DFT results

InNbO₃ (P1, No. 1) / HSE06 / E_form -2.15 eV atom⁻¹
rock-salt yttrium monotelluride / r2SCAN+rVV10 / E_form -1.54 eV atom⁻¹
MgZn2Te2Se (Cmc21) / r2SCAN+rVV10 / E_form -0.80 eV atom⁻¹
STaTe (P2₁/m, No. 11) / r2SCAN+D4 / E_form -0.80 eV atom⁻¹
SrMn2Sb2 (P-3m1) / r2SCAN+rVV10 / E_form -0.66 eV atom⁻¹
O₃RhSr (I4/mcm, No. 140) / r2SCAN / E_form -1.83 eV atom⁻¹
AlFe₈TaZr₂ (R3m, No. 160) / r2SCAN / E_form -0.17 eV atom⁻¹
hexagonal GST147 (P3̄m1, No. 164), NSP calculation / r2SCAN+D4 / E_form -0.11 eV atom⁻¹; vs experiment: GeSb4Te7 (layered tetradymite-like, P-3m1): formation enthalpy = -135.32 kJ/mol (298 K, silver-saturated, extrapolated from 455-505 K, EMF of galvanic cells)
CSnZr₃ (Cmcm, No. 63) / r2SCAN / E_form -0.79 eV atom⁻¹
CN₄Si₂ (C2, No. 5), NSP calculation / r2SCAN / E_form -0.78 eV atom⁻¹
Al₂Fe₃Ge (P3̄m1, No. 164) / r2SCAN / E_form -0.06 eV atom⁻¹
AsKSn (P6₃mc, No. 186) / r2SCAN+rVV10 / E_form -0.50 eV atom⁻¹